Calculated properties

crystal, space group, system, method, remark, result, experiment
B2 CuZr, -, "+3% equibiaxial strain in (111), other strain components zero", DFT (LDA), doubtful, "mean in-plane stress, positive in tension 8.469 GPa", -
Sr3HfZr2O9, P4/mmm, -, SevenNet-l3i5 (machine-learned potential), -, lowest optical phonon at the zone centre (negative if imaginary) -71.67 cm⁻¹, -
Fe2GeS2Se, Pc, -1.6% uniaxial strain along [001], DFT-PBEsol, -, longest distance from S to its first shell of neighbours 2.365 Å; mean transverse strain 0.274 %, -
TiPt2NiSi4, Pm, (010)-plane biaxial strain: +2.4%, PET-OMat-S (machine-learned potential), -, "energy relative to the unstrained cell 6.295 meV/atom; mean in-plane stress, positive in tension 2.888 GPa", -
antifluorite Li2Te, Fm-3m, at 0.5 GPa, RPBE, -, hole mass (harmonic mean over directions) 0.488 m_e, -
Rb2Pd3S4, Fddd, -, rev-vdW-DF2, -, volume 24.6 Å³/atom, -
trigonal Se, P3_121, -, DFT-r2SCAN, -, shear modulus (Hill average) 8.16 GPa; Young's modulus (Hill average) 20.77 GPa; elastic constant C11 14.74 GPa; elastic constant C12 5.94 GPa; elastic constant C13 15.08 GPa, "shear modulus = 9 GPa, Young's modulus = 23.4 GPa (hexagonal, isotropic average of single-crystal elastic constants, ultrasonics), C11 = 18.7 GPa (hexagonal, single crystal, 300 K), C12 = 7.1 GPa (hexagonal, single crystal, 300 K), C13 = 26.2 GPa (hexagonal, single crystal, 300 K)"
WGeSi, Cmcm, -, DFT-PBE, doubtful, density of states within about 0.2 eV of the Fermi level 0.177 states/eV per atom, -
TaWC2, Pmm2, (001)-plane biaxial strain: +2%, DFT-r2SCAN, -, longest distance from C to its first shell of neighbours 2.282 Å; strain normal to the (001) plane -1.247 %, -
ordered SnS1.75Se0.25, Cm, uniaxial strain ∥ [001]: +1%, DFT (LDA), -, volume 21.9 Å³/atom, -
Nb2CN, P-3m1, +2% biaxial strain in the (0001) plane, LAK, -, "density of states within about 0.2 eV of the Fermi level 0.475 states/eV per atom; energy relative to the unstrained cell 16.88 meV/atom; mean in-plane stress, positive in tension 12.05 GPa", -
Pt3SSe5, P3m1, "+2% biaxial strain in the (0001) plane, other dimensions held", PBE+D3(BJ), -, calculated band gap 0.00 eV, -